Calculated properties

monoclinic Ca-Pd-Bi compound Ca₂Pd₂Bi in C2/c
functional: PBEsol
electronic density of states near the Fermi level (within about 0.2 eV): 0.459 states/eV per atom

monoclinic La-Zn-Al compound LaZnAl in C2/m, (110) surface plane, slab thickness = 15.8 Å
functional: PBEsol
electronic density of states near the Fermi level (within about 0.2 eV): 0.653 states/eV per atom

tetragonal Sc-Ga-Sn compound Sc₂GaSn₃ in I4₁/amd, (001) surface plane, slab thickness = 15.1 Å
functional: TM
electronic density of states near the Fermi level (within about 0.2 eV): 0.524 states/eV per atom

tetragonal Sc-Pd-Ni compound Sc₃PdNi₂ in P4/mmm, (101) surface plane, slab thickness = 12.0 Å
functional: r2SCAN
electronic density of states near the Fermi level (within about 0.2 eV): 0.699 states/eV per atom